DFT results

Task: estimate the r2SCAN result for orthorhombic CdMgPbO4 (space group Imma).
Answer: volume per atom 13.4 Å³ per atom

Task: estimate the r2SCAN+rVV10 result for tetragonal magnesium cyanamide (MgCN2) (space group I-42d).
Answer: shear modulus G 15 GPa and Young's modulus (Y) 42 GPa